DFT results

SnAs4Se7 (space group P-3m1), -1.2% uniaxial strain along [11-20] by B1WC → theoretical band-gap energy 0.73 eV
FeGaI6 (space group No. 8), at 2 GPa by DFT-r2SCAN → theoretical band-gap energy 0.82 eV
silica (SiO2) (space group No. 62) by DFT-HSE06 → theoretical band-gap energy 8.07 eV [measured: SiO2 (phase not stated): band gap = 9.0 eV (300 K)]
SrPbMgH6 (space group P3m1) by DFT-PBEsol → theoretical band-gap energy 1.04 eV